Simulation summary

DFT (PBEsol) run on ZrTaC2 (I41/amd) finished: bulk resistivity at room temperature = 18.0 μΩ cm